First-principles data

r2SCAN + SOC gives Ti3Fe8Al intermetallic (R3m, No. 160) a magnetic anisotropy constant K of -0.052 MJ/m³ and a magnetocrystalline anisotropy energy of -0.0064 meV per magnetic atom.
r2SCAN + SOC predicts that TaV2Al intermetallic (P4/mmm, No. 123) has a magnetic anisotropy constant K of 0.088 MJ/m³ and a magnetocrystalline anisotropy energy of 0.017 meV per magnetic atom.
r2SCAN + SOC predicts that Hf2Mn2Ga (P4/mbm) has a magnetic anisotropy constant K of -0.87 MJ/m³ and a magnetocrystalline anisotropy energy of -0.23 meV per magnetic atom.
r2SCAN + SOC gives BaEu2(PO4)2 (R-3m) a magnetic anisotropy constant K of -0.56 MJ/m³ and a magnetocrystalline anisotropy energy of -0.30 meV per magnetic atom.
r2SCAN + SOC gives Zr2CrIr2CuAl2 (P-4m2) a magnetic anisotropy constant K of 1.36 MJ/m³, a magnetocrystalline anisotropy energy of 1.1 meV per magnetic atom, a μ₀H_a of 12 T, a magnetic hardness parameter κ of 4.71 and a theoretical (BH)_max of 15 kJ/m³.
r2SCAN + SOC predicts that Cr2S2BrCl (Pmm2) has a magnetic anisotropy constant K of 0.023 MJ/m³ and a magnetocrystalline anisotropy energy of 0.0092 meV per magnetic atom.
r2SCAN + SOC gives Rh2Pt5 intermetallic (C2/m, No. 12) a magnetic anisotropy constant K of 4.65 MJ/m³, a magnetocrystalline anisotropy energy of 1.5 meV per magnetic atom, a μ₀H_a of 27 T, a magnetic hardness parameter κ of 5.52 and a theoretical (BH)_max of 38 kJ/m³.
r2SCAN + SOC gives Mg3CrRh4 intermetallic (P4/mmm, No. 123) a magnetic anisotropy constant K of 0.14 MJ/m³ and a magnetocrystalline anisotropy energy of 0.10 meV per magnetic atom.
r2SCAN + SOC predicts that Fe3Ni2Rh3 intermetallic (Immm, No. 71) has a magnetic anisotropy constant K of 1.12 MJ/m³, a magnetocrystalline anisotropy energy of 0.14 meV per magnetic atom, a μ₀H_a of 1.7 T, a magnetic hardness parameter κ of 0.71 and a theoretical (BH)_max of 549 kJ/m³.
r2SCAN + SOC gives Mn2PdZn9 intermetallic (C2/m, No. 12) a magnetic anisotropy constant K of 0.11 MJ/m³ and a magnetocrystalline anisotropy energy of 0.060 meV per magnetic atom.
r2SCAN + SOC predicts that VPt9Al2 intermetallic (P4/mmm, No. 123) has a magnetic anisotropy constant K of 1.06 MJ/m³ and a magnetocrystalline anisotropy energy of 1.2 meV per magnetic atom.
r2SCAN + SOC gives ZrNb3Co8 intermetallic (P3m1, No. 156) a magnetic anisotropy constant K of -0.28 MJ/m³ and a magnetocrystalline anisotropy energy of -0.035 meV per magnetic atom.